Simulation summary

the aqueous oxidation of the Si-H bond of Si(SiH3)(SnH3)(OH)-H (a cluster model of SiGeSn) by peracetic acid, 3 further explicit waters, etchant at 1 mol/L, multistep oxidation / r2SCAN-D4/SMD//B3LYP-D4 (remark: this method missed its lab check) / Gibbs energy change ΔG for forming the prereaction complex from the separated reactants at 25 °C: 14.9 kJ/mol / free energy of TS1 with respect to the isolated reactants at 25 °C (Si–O formation with 2 H transfers): 55.0 kJ/mol / G_rel of the intermediate (adduct, 25 °C, separated reactants as reference): 43.5 kJ/mol / G_rel of TS2 (H–O formation + Si–H scission + O–O scission + H transfer, 25 °C, zero at isolated reactants): 57.1 kJ/mol / Gibbs free energy change from the separated reactants to the product complex at 25 °C: -414.1 kJ/mol
reaction in water in which HF and H3O⁺ jointly split the Ti–N bond of a Ti(OH)3-NH2 cluster mimicking an oxidized titanium nitride surface, 3 further explicit waters, etchant at 1 mol/L, its parts already together, a path on which the metal first binds the new group / PBE0-D3(BJ)/SMD//B3LYP-D4 (remark: this method missed its lab check; includes the metal's uptake of water; the metal may hold too few waters) / Gibbs energy change ΔG for forming the prereaction complex from the separated reactants at 25 °C: -44.0 kJ/mol / free energy of TS1 with respect to the isolated reactants at 25 °C (Ti–F formation with 2 H transfers): -26.6 kJ/mol / G(intermediate) − G(separated reactants) at 25 °C (bond intact, new non-aqua ligand on the metal): -77.8 kJ/mol / relative Gibbs energy of TS2 (Ti-N cleavage and H transfer, 25 °C, separated reactants = 0): -37.9 kJ/mol / Gibbs free energy change from the separated reactants to the product complex at 25 °C: -78.6 kJ/mol
the aqueous cleavage of the Si-O bond of Si(OH)2(O⁻)-OSiH3 (a cluster model of SiO2 in an alkali) by H3PO4, 3 further explicit waters, etchant at 1 mol/L, associative path / PBE0-D3(BJ)/SMD//B3LYP-D4 (remark: this method missed its lab check) / Gibbs energy change ΔG for forming the prereaction complex from the separated reactants at 25 °C: -69.8 kJ/mol / Gibbs energy of activation Δ‡G for TS1 measured from the isolated reactants (formation of the Si-O bond, 25 °C): -27.4 kJ/mol / G_rel of the intermediate (adduct, 25 °C, separated reactants as reference): -26.3 kJ/mol / relative Gibbs energy of TS2 (Si-O cleavage and H transfer, 25 °C, separated reactants = 0): -1.5 kJ/mol / Gibbs free energy change from the separated reactants to the product complex at 25 °C: -55.4 kJ/mol
Si–O bond cleavage in SiF3-OGe(OH)3 (a cluster model of SiGe oxide) by HF and H3O⁺ in aqueous solution, 3 further explicit waters, etchant at 1 mol/L, its parts already together, associative path / PBE0-D3(BJ)/SMD//B3LYP-D4 (remark: this method missed its lab check) / Gibbs energy change ΔG for forming the prereaction complex from the separated reactants at 25 °C: 18.6 kJ/mol / free energy of TS1 (Si–F formation with H transfer) relative to the isolated reactants at 25 °C: 38.7 kJ/mol / relative free energy ΔG of the adduct IM1 at 25 °C (separated reactants taken as zero): 14.8 kJ/mol / Gibbs energy at 25 °C of the second transition state, where the silicon–oxygen bond forms, referenced to infinitely separated reactants: 39.4 kJ/mol / second-intermediate free energy referenced to the free reactants (adduct, 25 °C): 39.8 kJ/mol / Gibbs energy of the third reaction intermediate (adduct) minus the summed Gibbs energies of the individual reactants at 25 °C: 27.0 kJ/mol